DFT results

Calculations on HgIF [P-6m2] with hybrid DFT (HSE06) yield a formation energy from the elements of -0.73 eV per atom.

With DFT (PBE), we obtain for nickel tantalum telluride (NiTaTe) [P2_1/m] a formation energy from the elements of -0.26 eV per atom.

Calculations on CaCr2Se4 [Fd-3m] with r2SCAN fit to orders yield a magnon bandwidth from energy mapping of 92 meV, a paramagnetic Curie temperature θ_p by total-energy mapping of magnetic orders of 364 K and a magnon stiffness by total-energy mapping analysis of 122 meV Å².

With HSEsol, we obtain for rubidium sodium arsenide (RbNa5As2) [Immm] a calculated direct band gap of 0.31 eV, a density of 2.32 g/cm^3 and an energy relative to competing phases of 40 meV per atom.

With r2SCANh, we obtain for KLaF4 [P4/mmm] a mean atomic volume of 17.1 Å³ per atom.

With hybrid DFT (HSE06), we obtain for strontium gold thorium oxide (SrAu2ThO4) [C2/m] a mean atomic volume of 19.2 Å³ per atom.

Calculations on Li2CuO2 [Immm] with a test of r2SCAN's magnetic order (no splitting calculated) yield a HSE06 mean altermagnetic band splitting of 0.000 eV.

With DFT (r2SCAN), we obtain for gadolinium boride (GdB9) [P4/mmm] a formation energy from the elements of -0.31 eV per atom.

Calculations on cobalt oxide (Co2O3) [R-3] with r2SCAN+U yield a total magnetic moment per atom of 0.80 μ_B/atom.

Calculations on Mn2Cr5O12 [Cc] with r2SCAN+U yield a total magnetic moment per atom of 1.05 μ_B/atom.

Calculations on MgMn2Ni4Sn intermetallic [P4/mmm] with DFT (r2SCAN) yield a highest magnetic moment on any atom of 3.85 μB, a μ_0M of 1.08 T, a Fermi-level spin polarization magnitude of 45 % and an E(lowest non-FM order) − E(FM) of 42 meV per magnetic atom.

With r2SCAN+rVV10, we obtain for sodium lithium fluoride (Na8Li25F33) [P-1] a density of 2.66 g/cm^3, an energy relative to competing phases of 53 meV per atom and an atomisation energy per atom of 4.29 eV per atom.

With DFT (PBE), we obtain for cubic TiS2 [Fd-3m] a total magnetic moment per atom of 0.00 μ_B/atom.

With r2SCAN+rVV10, we obtain for TlHgSbTe3 [Cmcm] a density of 7.90 g/cm^3, an energy relative to competing phases of 20 meV per atom and an atomisation energy per atom of 2.43 eV per atom.

With DFT (r2SCAN), we obtain for cesium lutetium sulfide (CsLuS2) [P6_3/mmc] a density of 5.56 g/cm^3 and an atomisation energy per atom of 4.82 eV per atom.

With DFT (r2SCAN), we obtain for silver tantalum fluoride (AgTaF9) [P1] a formation energy from the elements of -2.25 eV per atom.